1. monoclinic GaPO₂S₂ (C2): DFT-r2SCAN volume 18.9 Å³ per atom